Ge$_3$Si$_7$ [No. 8], (100)-plane biaxial strain: -2% / GGA-PBE / effective mass of electrons 0.28 m0
BaPbZrSnO6 [Pmmm] / GGA-PBE / effective mass of electrons 0.42 m0
SrCaTi$_2$O$_6$ [No. 121], (001)-plane biaxial strain: -4.5% / GGA-PBE (remark: doubtful) / effective mass of electrons 1.02 m0
PbBi$_2$TiO$_6$ [No. 146], (0001)-plane biaxial strain: -1% / LDA / effective mass of electrons 0.99 m0
MgMn2O4 [Fddd] / WC / effective mass of electrons 0.98 m0
In$_3$GaSe$_2$S$_2$ [No. 160] / PBE+D3(BJ) / effective mass of electrons 0.11 m0
Li$_2$HfWO$_6$ [No. 83] / AM05 (remark: doubtful) / effective mass of electrons 0.65 m0
GeSiO$_4$ [No. 5], -1.5% strain applied along the [100] axis / GGA-PBE / effective mass of electrons 0.60 m0
NaLiCu$_2$Se$_2$ [No. 71] / r²SCAN / effective mass of electrons 0.39 m0
Sn$_3$Se$_5$S, freestanding sheet, ε$_{biax}$ = +1% in plane / GGA-PBE / effective mass of electrons 0.35 m0
GaAl$_5$P$_6$ [No. 8] / GGA-PBEsol (remark: doubtful) / effective mass of electrons 0.33 m0
ScBiSe$_2$Te [No. 160] / optB88-vdW / effective mass of electrons 0.60 m0
Mo4SSe7 [P3m1], +1% biaxial strain in the (0001) plane / GGA-PBE (remark: doubtful) / effective mass of electrons 0.71 m0
InBN$_2$ [No. 115] / GGA-PBE / effective mass of electrons 0.14 m0
B$_4$N$_3$P [No. 25] / GFN1-xTB (tight binding) (remark: doubtful) / effective mass of electrons 0.72 m0
ZnInAlO$_4$ [No. 74], -1.5% strain applied along the [010] axis / PBEsol+D3(BJ) / effective mass of electrons 0.25 m0